Simulation summary

| Crystal | Symmetry | Method | Result |
|---|---|---|---|
| Tl2ZrI5Cl | No. 107 | r2SCAN+rVV10 | EFG Vzz (Cl) 3.02 ×10²¹ V/m²; chlorine electric field gradient (EFG) asymmetry parameter 0.00; size of the Cl NMR quadrupolar coupling CQ 5.97 MHz; max. NQR freq. (Cl) 2.99 MHz |
| CaSn(SO4)3 | No. 161 | r2SCAN | EFG Vzz (S) -4.15 ×10²¹ V/m²; sulfur electric field gradient (EFG) asymmetry parameter 0.40; size of the S NMR quadrupolar coupling CQ 6.97 MHz; max. NQR freq. (S) 3.58 MHz |
| Zr12TaIn3 | No. 123 | r2SCAN | EFG Vzz (Ta) -15.2 ×10²¹ V/m²; tantalum electric field gradient (EFG) asymmetry parameter 0.00; size of the Ta NMR quadrupolar coupling CQ 1164 MHz; max. NQR freq. (Ta) 249 MHz |
| CrF3·3H2O | No. 160 | r2SCAN+U+rVV10 | EFG Vzz (F) 7.86 ×10²¹ V/m²; fluorine electric field gradient (EFG) asymmetry parameter 0.63 |
| C4H8Cl4O2Te | Cmcm | r2SCAN+rVV10 | EFG Vzz (Te) 16.4 ×10²¹ V/m²; tellurium electric field gradient (EFG) asymmetry parameter 0.73 |
| Cs2Sn2SeS2 | No. 12 | r2SCAN+rVV10 | EFG Vzz (Cs) -7.32 ×10²¹ V/m²; cesium electric field gradient (EFG) asymmetry parameter 0.84; size of the Cs NMR quadrupolar coupling CQ 0.607 MHz; max. NQR freq. (Cs) 0.120 MHz; EFG Vzz (Sn) -7.52 ×10²¹ V/m²; tin electric field gradient (EFG) asymmetry parameter 0.31 |
| Ni3Cu3Al2 | No. 47 | r2SCAN | EFG Vzz (Al) 0.36 ×10²¹ V/m²; aluminum electric field gradient (EFG) asymmetry parameter 0.34; size of the Al NMR quadrupolar coupling CQ 1.29 MHz; max. NQR freq. (Al) 0.380 MHz |
| LaY2Mg6 | P6/mmm | r2SCAN | EFG Vzz (La) 20.4 ×10²¹ V/m²; lanthanum electric field gradient (EFG) asymmetry parameter 0.00; size of the La NMR quadrupolar coupling CQ 101 MHz; max. NQR freq. (La) 21.7 MHz; EFG Vzz (Y) -1.79 ×10²¹ V/m²; yttrium electric field gradient (EFG) asymmetry parameter 0.00 |
| TlPuBr5 | No. 15 | r2SCAN+U | EFG Vzz (Tl) -3.96 ×10²¹ V/m²; thallium electric field gradient (EFG) asymmetry parameter 0.13 |
| TiWB | No. 63 | r2SCAN | EFG Vzz (B) 0.09 ×10²¹ V/m²; boron electric field gradient (EFG) asymmetry parameter 0.36; size of the B NMR quadrupolar coupling CQ 0.091 MHz; max. NQR freq. (B) 0.046 MHz |
| Na3Ce2ZrSe6 | C2/m | r2SCAN+rVV10 | EFG Vzz (Zr) 4.84 ×10²¹ V/m²; zirconium electric field gradient (EFG) asymmetry parameter 0.46; size of the Zr NMR quadrupolar coupling CQ 20.6 MHz; max. NQR freq. (Zr) 5.95 MHz |
| Rb2CuRhBr6 | No. 164 | r2SCAN+rVV10 | EFG Vzz (Rb) 1.96 ×10²¹ V/m²; rubidium electric field gradient (EFG) asymmetry parameter 0.00; size of the Rb NMR quadrupolar coupling CQ 6.31 MHz; max. NQR freq. (Rb) 3.16 MHz; EFG Vzz (Cu) 2.09 ×10²¹ V/m²; copper electric field gradient (EFG) asymmetry parameter 0.00 |
| Ca6Bi2P | No. 14 | r2SCAN+rVV10 | EFG Vzz (Bi) -18.0 ×10²¹ V/m²; bismuth electric field gradient (EFG) asymmetry parameter 0.33; size of the Bi NMR quadrupolar coupling CQ 184 MHz; max. NQR freq. (Bi) 30.3 MHz; EFG Vzz (P) -1.86 ×10²¹ V/m²; phosphorus electric field gradient (EFG) asymmetry parameter 0.85 |
| C32H16Cl2N8Sn | No. 2 | r2SCAN+rVV10 | EFG Vzz (Sn) 14.2 ×10²¹ V/m²; tin electric field gradient (EFG) asymmetry parameter 0.13; EFG Vzz (Cl) 12.7 ×10²¹ V/m²; chlorine electric field gradient (EFG) asymmetry parameter 0.06; size of the Cl NMR quadrupolar coupling CQ 25.2 MHz; max. NQR freq. (Cl) 12.6 MHz |
| CaRhAl | Pbcm | r2SCAN | EFG Vzz (Al) -2.53 ×10²¹ V/m²; aluminum electric field gradient (EFG) asymmetry parameter 0.65; size of the Al NMR quadrupolar coupling CQ 8.97 MHz; max. NQR freq. (Al) 2.52 MHz |
| BaMgZnS3 | No. 63 | r2SCAN | EFG Vzz (Ba) 2.26 ×10²¹ V/m²; barium electric field gradient (EFG) asymmetry parameter 0.18; size of the Ba NMR quadrupolar coupling CQ 12.9 MHz; max. NQR freq. (Ba) 6.49 MHz; EFG Vzz (Mg) 0.20 ×10²¹ V/m²; magnesium electric field gradient (EFG) asymmetry parameter 0.95 |
| ZrTi2Ni2Pd2As4 | No. 6 | r2SCAN | EFG Vzz (Zr) -3.86 ×10²¹ V/m²; zirconium electric field gradient (EFG) asymmetry parameter 0.01; size of the Zr NMR quadrupolar coupling CQ 16.4 MHz; max. NQR freq. (Zr) 4.93 MHz |
| KSrTaSe4 | No. 11 | r2SCAN+rVV10 | EFG Vzz (K) -0.41 ×10²¹ V/m²; potassium electric field gradient (EFG) asymmetry parameter 0.25; size of the K NMR quadrupolar coupling CQ 0.591 MHz; max. NQR freq. (K) 0.299 MHz; EFG Vzz (Sr) 3.75 ×10²¹ V/m²; strontium electric field gradient (EFG) asymmetry parameter 0.49 |
| PaHCl6 | P-1 | r2SCAN+rVV10 | EFG Vzz (Pa) 30.0 ×10²¹ V/m²; protactinium electric field gradient (EFG) asymmetry parameter 0.09; EFG Vzz (H) 0.54 ×10²¹ V/m²; hydrogen electric field gradient (EFG) asymmetry parameter 0.16; size of the H NMR quadrupolar coupling CQ 0.038 MHz; max. NQR freq. (H) 0.030 MHz |
| Cs5CuO2Se | No. 123 | r2SCAN+rVV10 | EFG Vzz (Cu) -10.9 ×10²¹ V/m²; copper electric field gradient (EFG) asymmetry parameter 0.00; size of the Cu NMR quadrupolar coupling CQ 57.8 MHz; max. NQR freq. (Cu) 28.9 MHz; EFG Vzz (O) 5.77 ×10²¹ V/m²; oxygen electric field gradient (EFG) asymmetry parameter 0.00 |
| C8H18Cl4Si2 | P-1 | r2SCAN+rVV10 | EFG Vzz (Si) -7.62 ×10²¹ V/m²; silicon electric field gradient (EFG) asymmetry parameter 0.50 |
| La5Si2C2 | No. 55 | r2SCAN | EFG Vzz (Si) -1.92 ×10²¹ V/m²; silicon electric field gradient (EFG) asymmetry parameter 0.56; EFG Vzz (C) -3.32 ×10²¹ V/m²; carbon electric field gradient (EFG) asymmetry parameter 0.32 |
| LiV2O4 | No. 166 | r2SCAN+U | EFG Vzz (Li) -0.01 ×10²¹ V/m² |
| YNiSn3 | No. 107 | r2SCAN | EFG Vzz (Y) -1.33 ×10²¹ V/m²; yttrium electric field gradient (EFG) asymmetry parameter 0.00; EFG Vzz (Ni) -2.11 ×10²¹ V/m²; nickel electric field gradient (EFG) asymmetry parameter 0.00; size of the Ni NMR quadrupolar coupling CQ 8.27 MHz; max. NQR freq. (Ni) 4.14 MHz |